{"formula": "WInO4", "sg": "Cmmm", "xc": "vdW-DF-cx", "calculated electronic band gap [eV]": 0.00}
{"formula": "Ga5AlSb6", "sg": "P3m1", "xc": "PET-OMAD-S+D3(BJ) (machine-learned potential)", "atomic volume [A^3/atom]": 27.6}
{"formula": "ZrAuAl5", "sg": "P4/mmm", "xc": "PBEsol", "room-temperature resistivity [μΩ·cm]": 41.8}
{"formula": "NiZrF6", "sg": "Fm-3m", "case": "(001) in-plane biaxial strain of +0.75%", "xc": "AM05", "net spin moment [μB/atom]": 0.25}
{"formula": "Co3Al2Ge2", "sg": "Immm", "case": "under biaxial strain of +1% in the (100) plane, other dimensions fixed", "xc": "LAK", "density of states within about 0.2 eV of the Fermi energy [states/eV per atom]": 0.401}
{"formula": "TiMoZn4", "sg": "F-43m", "xc": "PBEsol", "density of states within about 0.2 eV of the Fermi energy [states/eV per atom]": 0.467, "G_VRH [GPa]": 90.11, "Young's modulus E in the Hill approximation [GPa]": 226.6, "C11 [GPa]": 282.1, "C12 [GPa]": 92.32, "C44 [GPa]": 87.06}
{"formula": "Zn4Si", "sg": "I-42m", "case": "on the lattice of Au4Si", "xc": "HSE06", "density of states within about 0.2 eV of the Fermi energy [states/eV per atom]": 0.333}
{"formula": "Na2Li2CaP2", "sg": "R-3m", "xc": "HSE06", "calculated Eg^dir [eV]": 2.036, "G_VRH [GPa]": 30.58, "Young's modulus E in the Hill approximation [GPa]": 72.81, "C11 [GPa]": 93.75, "C12 [GPa]": 21.01, "C13 [GPa]": 19.67}